Simulation summary

Formula	Symmetry	System	Method	Remark	Result
RhCp adsorbed on Si-terminated MnP-type RhSi(011) (axes b < a < c) precovered with 15.2 Si per nm²	-	lateral cell area: 1.58 nm²	rev-vdW-DF2	this method missed its lab check on clean surfaces	formation energy referenced to solid Rh and gas-phase CH4 and H2 4.32 eV; E_ads − E_ads(clean surface), positive if weaker -0.13 eV
amorphous InZnO_x (In/Zn = 5/1)	-	O atom (bonded to 3 In; 2.87 Å from the defect) at an O vacancy (charge 0; the missing O was bonded to 4 In; nearest metals In at 1.9 Å, In at 1.9 Å, In at 2.3 Å, In at 2.4 Å and In at 3.8 Å)	r2SCAN	not checked against measurements; a learned potential made the glass; it may ionize in a larger cell; with the core hole its sign may differ	initial-state O 1s core-level shift (CLS) from the mean O binding energy in the defect-free film 0.15 eV; O 1s binding energy shift in the initial-state approximation, relative to the same atom without the defect 0.38 eV
β-Ga2O3	-	substitutional Sb on the Ga site, charge +1, spin 1/2, on the Ga site with 6 O at a mean 2.00 Å, about Cs symmetry, nucleus: Ga with 4 O at 1.82 to 1.89 Å, 3.51 Å from the atom with the most spin, mean of 3 alike	PBEsol on HSE06 geometries	this charge is never the stable one	⁶⁹Ga quadrupolar coupling constant CQ 20.6 MHz; net unpaired spin inside the atomic Voronoi polyhedron 0.005 electrons
HfO2 on In3GaZn2O8 (both amorphous)	-	In atom (bonded to 6 O at 2.14 to 2.37 Å; 2.9 Å from the defect's centre; 2.0 Å into the amorphous In3GaZn2O8 from the interface) at an O vacancy with added H (charge +3; 1.1 Å into the amorphous In3GaZn2O8 from the interface) in a stack	HSE06	one small model of the interface; includes a wider rearrangement of the stack; atoms move off their sites; the passivant doesn't stay bonded at the defect	ground-state IAO charge of In 1.14 e
amorphous InZnO_x (In/Zn = 1/2)	-	Zn atom (with a share of the trapped electrons; neighbours O at 1.87, 2.04 and 2.07 Å; nearest metal Zn at 2.41 Å; 1.91 Å from the defect) at an O vacancy with one H 2.9 Å away (charge -1; as H on metal; the missing O was bonded to 1 In and 3 Zn; the metals nearest to the vacant site are Zn at 1.5 Å, Zn at 1.6 Å, Zn at 1.9 Å, In at 2.7 Å and In at 2.9 Å)	HSE06 ΔSCF on r²SCAN geometries	not checked against measurements; a learned potential made the glass; metals trap two of the electrons, and in HSE06 such forms are almost never as stable as charge +1; without the cell's charged background, about 0.2 eV higher per unit of positive charge	ΔBE(Zn 2p) relative to the Zn mean in the defect-free film 0.15 eV
a-SiO2 terminated by OH at an areal density of 4.1 nm⁻²	-	band of the Si-O stretch of OH bonded to Si (mixed with the motion of the slab's own bonds; one mode per cell) at the reacting site after the step O-H* + O-Hf(NEtMe)3* → (O)2Hf(NEtMe)2* + HNEtMe (earlier: Hf(NEtMe)4 binds at O-H and loses NEtMe as HNEtMe), A_cell = 1.5 nm²	PBEsol	one small patch, and a learned potential made the glass; the product may have lower forms	average bond length for the stretching mode 1.641 Å
MgO	Fm-3m	Co on Mg's site, net spin 2 μB at charge +1 and 3 μB at charge 0, in a metastable form at charge +1	HISS	a lower electronic state was found; such barriers missed their lab check, and real ones can be far lower	Marcus barrier height for hole trapping at the defect with charge 0 0.00 eV
InN(0001) surface with spectator H adatoms away from the reaction site	-	reaction H2O(g) + CH3* → OH* + CH4(g) (exchange with a surface group; the molecule's H atom bonds to the surface group's C atom, and the rest of the molecule stays on the surface) at a surface In atom, three-quarters of the surface atoms H-terminated, an adjacent In among them, A = 1.30 nm² per cell	RPBE//r²SCAN+rVV10	not checked against measurements	reactant adsorption energy (negative if bound) -0.49 eV; energy change on going from the separated reactants to the separated products -0.80 eV; reaction energy from separated reactants to adsorbed products, before desorption -0.38 eV; energy required to desorb the gaseous product -0.42 eV
otherwise clean (110)-oriented InAs surface	-	reaction AsH2* + H* → AsH* + H2(g) (elimination from an adsorbed fragment; the group's H leaves with the other site's H, and its As atom bonds to that site) at two bonded surface atoms (In-AsH2 and As-H), lateral cell area of 1.57 nm²	RPBE//r²SCAN+rVV10	not checked against measurements; the surface rearranged as it relaxed	reaction energy ΔEr to the isolated products 0.40 eV; energy change of reaction up to the adsorbed products 0.45 eV; energy required to desorb the gaseous product -0.05 eV
Br-doped wurtzite CdSe (P6₃mc) with Br on 2.78% of the Se sites (4.9×10²⁰ cm⁻³)	-	ordered doping with neutral centers, lattice parameters constrained to undoped r2SCAN+rVV10 values, excluding spin-orbit coupling	TASK on r²SCAN geometries	the same calculation in HSE06 missed its lab check	Burstein–Moss shift ΔEBM (undoped host, rigid bands, same electron concentration) 1.101 eV; optical mass m_opt of the unperturbed host bands filled to the same electron concentration 0.341 mₑ; unscreened plasma energy Ep for an equal density of conduction electrons in the frozen band structure of the undoped crystal 1.41 eV
P-doped rutile TiO2 (4 P on Ti sites and 1 Ti vacancy per 12 formula units)	-	lowest in energy of the arrangements tried, cell shape and volume relaxed, space group C2	r²SCAN+rVV10	not checked against measurements; the rutile cell is partly reconstructed	VBM O fraction 0.96; Ti weight at the conduction band minimum (CBM) 0.90; O weight at the conduction band minimum (CBM) 0.10
amorphous In-Zn oxide (In:Zn = 2:1)	-	11 non-hydroxyl O atoms (those within 4 Å of the defect) at interstitial H (charge -1; as a hydroxyl; nearest metals Zn at 2.4 Å, Zn at 2.5 Å, In at 2.7 Å, In at 2.8 Å and In at 3.0 Å)	r2SCAN	not checked against measurements; a learned potential made the glass; metals trap two of the electrons, and in HSE06 such forms are almost never as stable as charge +1; includes a lasting rearrangement of the glass; without the cell's charged background, about 0.2 eV higher per unit of positive charge	average initial-state O 1s core-level binding energy shift relative to the same atoms in the defect-free structure -0.12 eV
wurtzite BeO	P6_3mc	substitutional B on the Be site next to substitutional B on the Be site, charge 0, C1 symmetry, local vibrational mode: the 2nd highest of 2, shared by the defect's B and B	r2SCAN	its lab check passed, but had no case like this; may lie within the host's longitudinal optical band	harmonic vibrational frequency 1102 cm-1; harmonic vibrational wavenumber after ¹¹B → ¹⁰B substitution at both B sites of the defect 1135 cm-1
interstitial H in amorphous In-Nb oxide (In:Nb = 5:1)	-	mean over sites	r2SCAN	a learned potential made the glass; probably too shallow; leaves out levels buried in the valence band, so may be too shallow	EKS(H, occupied) − EC at charge state -1 -1.56 eV
a bilayer of H-MoSTe (S-Mo-Te from the bottom) in AbA CbC stacking	-	sites lettered from the bottom, anions in capitals	HSE06-D3(BJ) on r²SCAN+rVV10 geometries	not checked against measurements; rough, as the gap is nearly or fully closed; sensitive to the layer spacing, which this method didn't relax	total energy minus that of the AbA BaB stacking sequence 32.72 meV per unit cell
hydroxylated α-Al2O3(1-102), with 4.1 terminal OH and 4.1 bridging OH per nm²	-	band of the O-H stretch of hydrogen-bonded OH bonded to three Al (4 modes per cell) at the reacting site before the step O-H* + HfCl4 → O-HfCl3* + HCl, 1.2 nm² cell	rev-vdW-DF2	not checked against measurements	per-cell infrared absorption intensity for light polarized normal to the surface 610 km/mol
the reaction Rh(MeCp)* → Rh* + (MeCp)* on Rh(211)	-	-	harmonic transition-state theory on RPBE//rev-vdW-DF2	an adsorbate's ring lies on the surface, and has nearly left its metal	log10 of the forward rate constant in s⁻¹ at 200 °C 6.0; log10 of the forward rate constant in s⁻¹ at 300 °C 7.2; log10 of the forward rate constant in s⁻¹ at 400 °C 7.9
amorphous In-Ga-Zn-O (In:Ga:Zn = 2:3:1)	-	O atom (bonded to 1 In and 2 Ga at 1.86 to 2.20 Å), pristine structure from quench run 6	r²SCAN with semicore states	such values missed their lab check; a learned potential made the glass	¹⁷O NMR quadrupolar coupling parameter C_Q 5.86 MHz
Pca2_1 Hf0.5Zr0.5O2 (011) slab in vacuum (8 cation layers)	-	Ps along c, interleaved Hf and Zr atomic layers, double-sided H2O adsorption, 1 per side per 37 Å² cell	one-shot HSE06 on r²SCAN+rVV10 orbitals and geometries	not checked against measurements; the bare film is only metastable; it may have no barrier to the lower form; sensitive to the arrangement of H; only metastable	change in ionization potential relative to the bare film (from the bulk VBM, averaged over both surfaces) 0.70 eV
C-type Y2O3	-	interstitial H atom next to substitutional Ca on the Y site, charge -1, spin 1/2, on the Y site with 6 O at a mean 2.28 Å, about C1 symmetry, nucleus: O with 4 Y at 2.25 to 2.32 Å, 2.76 Å from the atom with the most spin	HSE06	this charge is never the stable one	smallest-magnitude principal value of the ¹⁷O hyperfine tensor -2.46 MHz; principal component of A(¹⁷O) with the second-largest magnitude -2.51 MHz; ¹⁷O A-tensor eigenvalue of largest magnitude -15.0 MHz; core correction A1c to the ¹⁷O Fermi-contact hyperfine coupling 3.33 MHz
gaseous Co(cyclo[C(CHCH3)CHCHCHCH])(EtCp)	-	-	PBE0-D3(BJ)//ωB97X-D3(BJ)	-	singlet–triplet gap (ES − ET) 39.9 kJ mol⁻¹
free-standing 2H-MoS2 monolayer with an adsorbed Ta atom	-	-	dielectric-dependent range-separated hybrid r²SCAN	the same atoms are lower as another defect; such values missed their lab check	trap level Et − Ev (0/+) 1.42 eV; trap depth Ec − Et (0/+) 1.34 eV; vacuum-aligned ε(+1/0) -5.24 eV
Cu	Fm-3m	Ti-F complex formed by replacing two Cu atoms with one Ti and one F, 108-site cell, d = 4.17 Å (sites 3.57 Å apart), no host neighbours in common	r2SCAN	-	closest F-Cu contact 2.19 Å; distance of the fluorine atom from its nominal lattice position 0.59 Å
Ti occupying a Ru site at the coincidence-site-lattice Σ7 (321)[-111] symmetric tilt boundary in CsCl-type RuAl	-	solute on the Ru site 1.4 Å away from the interface plane, boundary area of 1.00 nm² per solute atom	r2SCAN	not checked against measurements	energy change on moving the solute from a substitutional site in bulk RuAl to the segregation site -0.61 eV
amorphous InZnO_x (In/Zn = 1/5)	-	O atom (bonded to 1 In and 3 Zn at 1.96 to 2.12 Å), pristine structure from quench run 5	LAK on r²SCAN geometries	such values missed their lab check; a learned potential made the glass	¹⁷O NMR quadrupolar coupling parameter C_Q 1.85 MHz
amorphous Si3N4 with 4.3 F and 4.3 NH per nm²	-	surface Si atom (bonded to 4 N, and to N of the adsorbate; 1.4 Å below the adsorbate-free surface's top heavy atom) beside intact adsorbed Hf(NMe2)4, coverage 0.86 per nm²	r²SCAN on r²SCAN+rVV10 geometries	one small patch, and a learned potential made the glass; the surface is metastable, as it has a lower form	Bader effective charge of silicon in the ground state 3.04 e; atoms-in-molecules (AIM) charge on Si with the core vacancy present and its charge counted 2.76 e
F2 Sr1	Fm-3m	fluorite structure, uniaxial tension along [110], all other stress components relaxed	r2SCAN	past the first instability in r2SCAN	[001] lateral strain at a longitudinal tensile strain of 30% -1.8 %; [001] lateral strain at a longitudinal tensile strain of 32.5% -1.6 %
amorphous In-Ga-Zn-O (In:Ga:Zn = 3:1:1)	-	In atom (bonded to 5 O at 2.07 to 2.28 Å), pristine structure from quench run 5	r²SCAN with semicore states	such values missed their lab check, which had only other elements; a learned potential made the glass	¹¹⁵In quadrupole coupling C_Q (eQV_zz/h) 199 MHz
a single Ga adatom on W(100)	-	-	r²SCAN+rVV10	the slab's magnetism may be an artefact	distance to the closest W atom at the transition state for the easiest surface hop 2.56 Å; adatom height at the transition state of the easiest hop, relative to the clean surface's outermost atom 1.82 Å; net atomic charge from Bader analysis at the saddle of the easiest hop -0.09 e; magnitude of the Hirshfeld atomic spin population N↑ − N↓ of the adatom at the easiest hop's saddle point 0.00 μ_B
InGaZnO4 (amorphous)	-	O atom (bonded to 1 In, 1 Ga and 1 Zn; to 1 In, 1 Ga and 2 Zn without the defect; 2.33 Å from the defect) at an O vacancy with one H 2.3 Å away (charge -1; as H on metal; the missing O was bonded to 3 In and 1 Ga; the metals nearest to the vacant site are In at 1.9 Å, In at 1.9 Å, Ga at 2.1 Å, In at 2.6 Å and Ga at 3.6 Å)	HSE06 on r²SCAN geometries	such values missed their lab check; a learned potential made the glass; it may ionize in a larger cell; metals trap two of the electrons, and in HSE06 such forms are almost never as stable as charge +1	¹⁷O NMR quadrupolar coupling parameter C_Q 4.60 MHz
amorphous Ga-Zn oxide (Ga:Zn = 1:2)	-	O atom (of a hydroxyl; neighbours Zn at 1.91 Å (which has 4 O), Zn at 1.96 Å (4 O); H at 0.984 Å; 0.98 Å from the defect) at interstitial H (charge +1; as a hydroxyl; nearest metals Zn at 2.3 Å, Zn at 2.4 Å, Ga at 2.5 Å, Zn at 2.8 Å and Zn at 3.0 Å), 1 eV broadening, energy scale calibrated to ZnO's measured peak	r²SCAN with half a core hole	not checked against measurements; a learned potential made the glass	O K-edge XANES peak height (absolute cross section, peak 1 of 2) 1.02 Mb; O K-edge XAS peak cross-section (peak 2 of 2) 1.22 Mb
post-reactive complex for Pt(CH3)2F4 + Al(CH3)3 → Pt(CH3)3F3 + Al(CH3)2F (ligand exchange, gas phase)	-	multiplicity: singlet	PW6B95-D3(BJ)//ωB97X-D3(BJ)	not checked against measurements	enthalpy change from the free reactants at 298 K -387.1 kJ mol⁻¹